Computed values

α-Ga2O3 (R-3c) containing 2.6×10²¹ cm⁻³ substitutional W on Ga sites (6.25% site fraction), periodically doped with neutral impurities, r2SCAN cell parameters from before doping, excluding SOC
functional: HSE06 on r2SCAN geometries
remark: not checked against measurements
calculated mean energy of the majority-spin W d level in the gap (above the valence band edge): 3.73 eV
calculated bottom of the majority-spin W d level in the gap (above the valence band edge): 3.65 eV
calculated top of the majority-spin W d level in the gap (above the valence band edge): 3.85 eV
filling of the majority-spin W d level in the gap: 100 %
share on W of the majority-spin W d level in the gap: 78 %